[PET-OMat-S (machine-learned potential)] rock-salt ScSe [Fm-3m], Li substituting for Sc, 1 in 16: substitution energy E_sub = -0.40 eV
[MACE-MPA-0 (machine-learned potential)] CaF2-type CoSi2, Co-site Ir (IrCo), 1 in 8: substitution energy E_sub = 0.16 eV
[r²SCAN] hexagonal C2N3Nb4W [P-6m2, hexagonal], W-site Mo (MoW), 1 in 4: substitution energy E_sub = -0.10 eV
[HSE06] monoclinic fergusonite LuNbO4, Lu-site Sr (SrLu), 1 in 4 (remark: doubtful: it includes the strain energy of another functional's geometry): substitution energy E_sub = 5.32 eV
[r²SCAN] hexagonal GeN2Zr3 [P6_3/mmc, hexagonal], Zr-site Nb (NbZr) (3-fold site), 1 in 18: substitution energy E_sub = 1.05 eV
[HSE06] orthorhombic Ba2PtSi [Amm2, orthorhombic], Si-site Zn (ZnSi), 1 in 8: substitution energy E_sub = 1.02 eV
[WC] trigonal Co2Ge2ScZn [P-3m1, trigonal], Zn-site Cd (CdZn), 1 in 6 (remark: doubtful: it includes the strain energy of another functional's geometry): substitution energy E_sub = 1.21 eV
[r²SCAN] rhombohedral AlAs4GaIn2 [R3m, rhombohedral], Al-site Ge (GeAl), 1 in 4: substitution energy E_sub = 1.73 eV
[PBEsol] tetragonal LiO4PZn [I-4, tetragonal], P-site As (AsP), 1 in 5 (remark: doubtful: two programs disagree under PBEsol): substitution energy E_sub = 4.12 eV
[r²SCAN] Yb7Au3 [P63mc], La substituting for Yb (site 1 of 3), 1 in 28 (remark: doubtful: two programs disagree under PBEsol): substitution energy E_sub = 0.40 eV
[r²SCAN] rhombohedral AgAl3Ti2 [R-3m, rhombohedral], Al-site Sn (SnAl), 1 in 12: substitution energy E_sub = 1.03 eV
[MS0] 2H-MoSe2, Mo-site Hf (HfMo), 1 in 8 (remark: doubtful: it includes the strain energy of another functional's geometry): substitution energy E_sub = -0.45 eV
[MS-B86bl] MgPtCuIn [F-43m], Ni substituting for Cu, 1 in 8 (remark: doubtful: it includes the strain energy of another functional's geometry): substitution energy E_sub = 0.00 eV
[PBEsol] rhombohedral AlCoIrTa [R3m, rhombohedral], Al-site Cd (CdAl), 1 in 8: substitution energy E_sub = 1.88 eV
[r²SCAN] cubic InN, In-site W (WIn), 1 in 27: substitution energy E_sub = 0.57 eV
[MACE-MPA-0 (machine-learned potential)] monoclinic As2In7P2Sb3 [Cm, monoclinic], As-site C (CAs) (site 2 of 2), 1 in 6: substitution energy E_sub = 3.22 eV
[r²SCAN] rhombohedral F6InLi2Na [R3, rhombohedral], Li-site Mg (MgLi) (site 1 of 2), 1 in 8: substitution energy E_sub = 0.50 eV
[HSE06] rhombohedral Ba2BiO6Ta [R-3, rhombohedral], Ta-site Ga (GaTa), 1 in 4 (remark: doubtful: it includes the strain energy of another functional's geometry): substitution energy E_sub = 6.87 eV
[SevenNet-l3i5 (machine-learned potential)] orthorhombic ordered Ga0.4Al0.6N [Imm2, orthorhombic], Ga-site Ge (GeGa), 1 in 10: substitution energy E_sub = 0.95 eV
[HSE06] hexagonal Si3Y5 [P6_3/mcm, hexagonal], Si-site Pt (PtSi), 1 in 12: substitution energy E_sub = -0.24 eV
[r2SCAN+SOC] CaPb4S5 [I4/m], Sb substituting for Pb, 1 in 12 (remark: doubtful: it includes the strain energy of another functional's geometry): substitution energy E_sub = 1.41 eV
[LDA] Sc3Te4 [Pbam], Br substituting for Te (4-fold site), 1 in 16 (remark: doubtful: it includes the strain energy of another functional's geometry): substitution energy E_sub = -0.72 eV
[r²SCAN] monoclinic GeO4Sr2 [P2_1/c, monoclinic], O-site Si (SiO) (site 3 of 4), 1 in 16: substitution energy E_sub = 7.31 eV
[r2SCAN+D3(BJ)-ATM] Sc3NbO [R-3m], Ta substituting for Nb, 1 in 7: substitution energy E_sub = 0.27 eV